Calculated properties

Within MACE-MPA-0 (machine-learned potential), the (100) surface of IrCo2Pt (P4/nmm) (5.6 Å film) is found to have a specific surface energy of 2.34 J/m². A (100)-oriented surface of scandium gallium aluminum nitride Sc2Ga3AlN6 (C2/m) (d_slab = 4.5 Å) was studied in PBEsol, where its specific surface energy equals 2.39 J/m². The (110) surface of MgAu2Bi (P4/mmm) (9.7 Å film) was studied in HSE12s (remark: doubtful: it includes the strain energy of another functional's geometry), where its specific surface energy equals 0.56 J/m². Within PBEsol, a (101)-oriented surface of sodium magnesium antimonide NaMgSb (P4/nmm) (d_slab = 11.8 Å) is found to have a specific surface energy of 0.66 J/m². A (11-20)-oriented surface of calcium lanthanum palladium germanide CaLaPd4Ge2 (P-6m2) (d_slab = 6.5 Å) was studied in HSE06 (remark: doubtful: it includes the strain energy of another functional's geometry), where its specific surface energy equals 1.03 J/m². Within PET-MAD-S 1.6 (machine-learned potential), a (100)-oriented surface of Sc-Ni-In compound Sc2Ni2In (P4/mbm) (d_slab = 3.5 Å) is found to have a specific surface energy of 1.61 J/m². Within SOGGA, a (010)-oriented surface of W-Ru-Cu-Al compound WRuCu2Al6 (Amm2) (d_slab = 6.4 Å) (remark: doubtful: it includes the strain energy of another functional's geometry) is found to have a specific surface energy of 1.68 J/m². The (010) surface of Y3Si (Pnma) (13.6 Å film) was studied in SevenNet-l3i5 (machine-learned potential), where its specific surface energy equals 0.69 J/m².